Crystal & System & Functional & Remark & Result \\
\hline
Ru(0001) slab with an ordered (2×2) overlayer of O adatoms in threefold hcp positions (¼ monolayer) & surface Ru atom (bonded to H and 9 Ru; 1.2 Å below the adsorbate-free surface's top heavy atom) beside the adsorbed product of the step Hf(NMe2)4 → Hf(NMe2)3* + NMe2*, adsorption density 0.99 nm⁻² & RPBE ΔSCF on r2SCAN+rVV10 geometries & its lab check passed, but had no case like this; the product may have lower forms & core-level Ru 3d5/2 binding energy (from the Fermi level, calibrated to one measured line) 279.53 eV; core-level Ru 3d5/2 binding-energy shift (relative to the substrate's own line) -0.46 eV \\
clean Pt(111) surface & Ru atom (in C9H9O3Ru; bonded to 7 C, and to Pt of the surface) of the adsorbed product of the step Ru(dmbd)(CO)3 → C9H9O3Ru* + H* (Ru(dmbd)(CO)3 dissociates at a C-H bond of one of the diene's methyls; dmbd = 2,3-dimethylbutadiene), adsorption density 0.94 nm⁻² & r2SCAN ΔSCF on r2SCAN+rVV10 geometries & its lab check passed, but had no case like this; the program warned about the relaxation's electronic state; its calibration, in a metal, may not carry over; the product may have lower forms; less sure for a transition metal in a compound & core-level Ru 3d5/2 binding energy (from the Fermi level, calibrated to one measured line) 280.53 eV \\
clean Rh(111) surface & Ru atom (in C5H5Ru; bonded to 5 C, and to 3 Rh of the surface) of the adsorbed product of the step RuCp2 → Ru(C5H5)* + C5H5*, adsorption density 1.01 nm⁻² & RPBE ΔSCF on r2SCAN+rVV10 geometries & its lab check passed, but had no case like this; its calibration, in a metal, may not carry over; the product may have lower forms; less sure for a transition metal in a compound & core-level Ru 3d5/2 binding energy (from the Fermi level, calibrated to one measured line) 279.66 eV \\
clean RuAl(110) surface & surface Ru atom (bonded to 6 Al and 4 Ru, and to Cl of the adsorbate; 0.1 Å above the adsorbate-free surface's top heavy atom) beside intact adsorbed SiMe3Cl, adsorption density 1.00 nm⁻² & r2SCAN ΔSCF on r2SCAN+rVV10 geometries & its lab check passed, but had no case like this; its calibration, in a metal, may not carry over; at best metastable, as a reacted form is lower & core-level Ru 3d5/2 binding energy (from the Fermi level, calibrated to one measured line) 278.71 eV \\
silanol-terminated SiO$_2$ (α-cristobalite, (101) face) with 4.9 single ≡Si–OH sites per nm² & Ru atom (in a molecule with no bond to the surface; bonded to 10 C) of intact adsorbed RuCp2, adsorption density 0.61 nm⁻² & PBEsol ΔSCF on r2SCAN+rVV10 geometries & its lab check passed, but had no case like this; its calibration, in a metal, may not carry over; less sure for a transition metal in a compound & core-level Ru 3d5/2 binding energy (from the vacuum level of the adsorbate-free surface, calibrated to one measured line) 285.87 eV \\
gaseous tricarbonyl(2,3-dimethylbutadiene)ruthenium (Ru(dmbd)(CO)3) & Ru atom (bonded to 7 C), free molecule & PBEsol ΔSCF on r2SCAN+rVV10 geometries & its lab check passed, but lacked some of these elements; its calibration, in a metal, may not carry over; less sure for a transition metal in a compound & core-level Ru 3d5/2 binding energy (from the vacuum level, calibrated to one measured line) 287.22 eV \\
Mo(110), with half a layer of O in threefold hollows (2×1) & Ru atom (bonded to 4 O) of intact adsorbed RuO4, coverage 0.89 per nm² & r2SCAN ΔSCF on r2SCAN+rVV10 geometries & its lab check passed, but had no case like this; partly dissociated, with a bond stretched by over 18%; its calibration, in a metal, may not carry over; at best metastable, as a reacted form is lower; a bond of the surface opens; less sure for a transition metal in a compound & core-level Ru 3d5/2 binding energy (from the Fermi level, calibrated to one measured line) 281.36 eV \\
clean Cu(111) surface & Ru atom (in C5H5Ru; bonded to 5 C, and to 4 Cu of the surface) of the adsorbed product of the step RuCp2 → Ru(C5H5)* + C5H5*, adsorption density 1.14 nm⁻² & r2SCAN ΔSCF on r2SCAN+rVV10 geometries & its lab check passed, but had no case like this; its calibration, in a metal, may not carry over; the product may have lower forms; less sure for a transition metal in a compound & core-level Ru 3d5/2 binding energy (from the Fermi level, calibrated to one measured line) 279.41 eV \\
clean Si(100)-p(2×2) surface with asymmetric dimers & Ru atom (bonded to 9 C, and to Si of the surface) of intact adsorbed RuCp2, adsorption density 0.85 nm⁻² & PBEsol ΔSCF on r2SCAN+rVV10 geometries & its lab check passed, but had no case like this; partly dissociated, with a bond stretched by over 18%; its calibration, in a metal, may not carry over; less sure for a transition metal in a compound & core-level Ru 3d5/2 binding energy (from the vacuum level of the adsorbate-free surface, calibrated to one measured line) 285.62 eV \\
bare TiN(100) & Ru atom (in C5H5Ru; bonded to 5 C, and to N of the surface) of the adsorbed product of the step RuCp2 → Ru(C5H5)* + C5H5*, coverage 0.86 per nm² & RPBE ΔSCF on r2SCAN+rVV10 geometries & its lab check passed, but had no case like this; its calibration, in a metal, may not carry over; the product may have lower forms; less sure for a transition metal in a compound & core-level Ru 3d5/2 binding energy (from the Fermi level, calibrated to one measured line) 279.54 eV \\